Simulation summary

RbLiTe [P6₃/mmc] | HSE06 | theoretical least direct gap 2.90 eV
Be₂HfS₄ [P3̄m1] | HSE06 | theoretical band gap 1.74 eV
YFe₂P₂ [I4/mmm] | r2SCAN | bulk modulus 111 GPa
RbCdAs [P6̄m2] | r2SCAN | density 4.63 g/cm³ | energy above competing phases 20 meV/atom | cohesive energy 2.08 eV/atom
BiBO₃ [R3m] | HSE06 | theoretical band gap 4.25 eV
Li₃Y₃GaAl₂ [P6̄2m] | PBE | energy of formation -0.30 eV/atom
GdTa₄C₅ [I4/m] | r2SCAN | largest atomic moment 6.77 μB | magnetisation 0.00 T | size of the spin polarisation at Fermi level 0.0 % | lead of parallel spins over the best other order -5 meV per magnetic atom
Mn₂NiPt [I4/mmm] | PBE | largest atomic moment 3.42 μB | magnetisation 0.00 T | size of the spin polarisation at Fermi level 0.0 % | lead of parallel spins over the best other order -344 meV per magnetic atom
LaRhSn2 [Cmcm] | r2SCAN | density 7.98 g/cm³ | energy above competing phases -16 meV/atom | cohesive energy 4.82 eV/atom | states at Fermi level 0.45 per eV per atom
LiAu₃Bi₃ [P6₃/m] | r2SCAN | volume 24.5 Å³/atom
Cs₃Cr₄O₁₂ [R3] | r2SCAN | energy of formation -2.10 eV/atom
PbNb(BF4)F6 [P1] | HSE06 | theoretical band gap 6.24 eV
Ca(HF₂)₂ [I4̄2d] | PBE | volume 11.4 Å³/atom
TaOF3 [P21] | r2SCAN+rVV10 | density 6.52 g/cm³ | energy above competing phases 51 meV/atom | cohesive energy 6.16 eV/atom
BaFe2OSe2 [Pmmn] | r2SCAN | spin polarisation of a current along its best direction 0.0 % | largest altermagnetic splitting 0.00 eV | mean altermagnetic splitting 0.000 eV | lead of the best altermagnetic order over the best other -139.9 meV per magnetic atom
Np3Co2Si4 [C2/m] | r2SCAN | volume 17.9 Å³/atom
PbThO₃ [Pm3̄m] | r2SCAN | energy of formation -2.53 eV/atom
Hf5BeTe2 [I4/mcm] | r2SCAN+rVV10 | net moment 0.00 μB/atom
Mn2CrF6 [P42/mnm], element: Cr | r2SCAN+U+V | mean U by linear response in r2SCAN 6.07 eV | mean V to the ligands by linear response in r2SCAN 1.43 eV
Cs₄NiPtSb₄ [C2/m] | HSE06 | theoretical band gap 1.31 eV
TaRhSi [Pnma] | PBE | theoretical band gap 0.00 eV
Mg₃TiH₈ [Pm3̄m] | HSE06 | theoretical band gap 0.14 eV
KFeO₃ [P6₃/mmc] | r2SCAN+U | density 3.41 g/cm³ | energy above competing phases 132 meV/atom
NbTeSe [P6₃mc] | r2SCAN+D4 (remark: the magnetic order is undecided) | net moment 0.28 μB/atom